Calculated properties

Al2O3-on-SiO2 dielectric stack on the (001) surface of silicon, Si atom (bonded to 3 Si at 2.40 to 2.46 Å; 0.0 Å from the defect's centre; 0.2 Å into the Si from the Si/SiO2 interface at the channel's upper face) at a Si dangling bond (backed by three Si) (charge -1; 0.2 Å into the Si from the Si/SiO2 interface at the channel's upper face) in a stack by HSE (remark: one small model of the interface) -> silicon partial atomic charge (IAO scheme, ground state) -0.32 e
Si4O5N2/Si(001), Si atom (bonded to 1 F at 1.58 Å, 2 O at 1.64 to 1.66 Å and 1 N at 1.76 Å; bonded to the added F; 2.4 Å into the amorphous Si4O5N2 from the interface) at an O vacancy with added F (charge -1; 2.1 Å into the amorphous Si4O5N2 from the interface) in a stack by HSE (remark: one small model of the interface) -> silicon partial atomic charge (IAO scheme, ground state) 1.79 e
SiO2/GaN(1-100) stack, Si atom (bonded to 4 O at 1.57 to 1.82 Å; 2.7 Å from the defect's centre; 5.3 Å into the amorphous SiO2 from the interface) at an O vacancy (charge +2; 4.3 Å into the amorphous SiO2 from the interface) in a stack by HSE (remark: one small model of the interface) -> silicon partial atomic charge (IAO scheme, ground state) 1.85 e